DFT results

With HISS, we obtain for Cd2OS (P3m1, No. 156) (remark: doubtful) a theoretical widest gap near the Fermi level of 1.047 eV. With DFT-HSE06, we obtain for InGa2Al4P7 (Imm2, No. 44) a theoretical widest gap near the Fermi level of 2.132 eV and a theoretical gap between filled and empty levels of 2.132 eV. With DFT-HSE06, we obtain for sphalerite ZnTe a theoretical widest gap near the Fermi level of 2.224 eV and a theoretical gap between filled and empty levels of 2.224 eV. Experimentally, it has a band gap of 2.26 eV (298 K). Calculations on Y3Sc2InN6 (P-3m1, No. 164) with SOGGA yield a theoretical widest gap near the Fermi level of 0.366 eV and a theoretical gap between filled and empty levels of 0.366 eV. Calculations on Te_Zn^0 (next to 3 Se and 1 Te) in Zn2SeTe (R3m, No. 160) (28-atom supercell) with DFT-HSE06 yield a theoretical widest gap near the Fermi level of 1.416 eV and a theoretical gap between filled and empty levels of 1.416 eV. As measured, undoped ZnSe0.5Te0.5 (alloy, F-43m) has a band gap of 2.3 eV. Calculations on V_B^0 in BaBiBO4 (P-1, No. 2) (28-atom supercell) with RS-DDH yield a theoretical widest gap near the Fermi level of 3.496 eV, a theoretical gap between filled and empty levels of 3.496 eV, a net spin moment of the cell of 1 μB and a largest spin moment on one atom of 0.711 μB. Calculations on 2H-SnS2 (P-3m1) with OFR2 yield a theoretical widest gap near the Fermi level of 1.539 eV and a theoretical gap between filled and empty levels of 1.539 eV. In experiments on SnS2 (P-3m1), the band gap is 2.22 eV (CdI2 type, single crystal, 300 K, indirect, allowed transitions, optical absorption). With DFT (LDA), we obtain for I substituting for S (next to 1 Ag, 2 Y and 1 Zr) in YAgZrS4 (Imma) (1 in 16) a theoretical widest gap near the Fermi level of 0.631 eV and a theoretical gap between filled and empty levels of 0.000 eV. With BEEF-vdW, we obtain for Bi_Ge (site 3 of 4) in SnGe2Se2Te (P3m1, No. 156) (dopant: Bi, 6.25%) a theoretical widest gap near the Fermi level of 0.290 eV and a theoretical gap between filled and empty levels of 0.000 eV. With r2SCAN+D3(BJ), we obtain for a neutral Ga vacancy (site 5 of 8) in a sheet of Ga4Te2SeS (32-atom cell) a theoretical widest gap near the Fermi level of 1.526 eV and a theoretical gap between filled and empty levels of 0.080 eV. Calculations on Zn6SSe2Te3 (Cm, No. 8) with r2SCANh yield a theoretical widest gap near the Fermi level of 1.463 eV and a theoretical gap between filled and empty levels of 1.463 eV. Calculations on Hg_i^0 in Ag2HgBr2I2 (P2, No. 3) (28-atom supercell) with PBEsol+D3(BJ) yield a theoretical widest gap near the Fermi level of 0.902 eV and a theoretical gap between filled and empty levels of 0.876 eV. With DFT-HSE06, we obtain for RbIrPoO6 (P312) a theoretical widest gap near the Fermi level of 0.744 eV, a theoretical gap between filled and empty levels of 0.744 eV and a largest spin moment on one atom of 1.340 μB. With PBEsol+D3(BJ), we obtain for In5AlP4As2 (Pm, No. 6) a theoretical widest gap near the Fermi level of 0.636 eV and a theoretical gap between filled and empty levels of 0.636 eV. With ωB97X, we obtain for S_O (site 1 of 2) in Y3ScO6 (R-3, No. 148) (dopant: S, 8.33%) a theoretical widest gap near the Fermi level of 9.977 eV and a theoretical gap between filled and empty levels of 9.977 eV. Calculations on Y6ZnGeN8 (P-42m, No. 111) with r2SCAN-L yield a theoretical widest gap near the Fermi level of 0.618 eV and a theoretical gap between filled and empty levels of 0.618 eV. Calculations on P substituting for N in Ba2AuN (R-3m) (1 in 13) with HSE06+SOC yield a theoretical widest gap near the Fermi level of 1.266 eV and a theoretical gap between filled and empty levels of 1.266 eV. With DD-r2SCANH, we obtain for Ga2S3 (I4_1md, No. 109) a theoretical widest gap near the Fermi level of 4.524 eV and a theoretical gap between filled and empty levels of 4.524 eV. Experimentally, Ga2S3 (Cc) has a band gap of 3.2 eV. With MGGAC, we obtain for V_Al^0 (site 2 of 3) in In2GaAl3P6 (P3m1, No. 156) (36-atom supercell) (remark: doubtful: the moment doesn't fit the electron count, so bands are partly filled on this k-mesh) a theoretical widest gap near the Fermi level of 1.371 eV and a theoretical gap between filled and empty levels of 0.000 eV. With r2SCAN+D3(BJ), we obtain for YAlGeO5 (Pbam) a theoretical widest gap near the Fermi level of 4.883 eV and a theoretical gap between filled and empty levels of 4.883 eV. With HISS+SOC, we obtain for BiGaO3 (Pmc2_1, No. 26) a theoretical widest gap near the Fermi level of 3.897 eV and a theoretical gap between filled and empty levels of 3.897 eV. Calculations on Se_Ni^0 (next to 2 S and 4 Se) in a sheet of Ni2Se3S (36-atom supercell) with HISS yield a theoretical widest gap near the Fermi level of 0.685 eV and a theoretical gap between filled and empty levels of 0.685 eV. Calculations on Ga_Al^0 in Ga3AlAs2Sb2 (Cmm2, No. 35) (32-atom supercell) with DFT-HSE06 yield a theoretical widest gap near the Fermi level of 0.772 eV and a theoretical gap between filled and empty levels of 0.772 eV. Calculations on ScTaO4 (P2_1/c, No. 14) with MS-B86bl yield a theoretical widest gap near the Fermi level of 2.876 eV and a theoretical gap between filled and empty levels of 2.876 eV.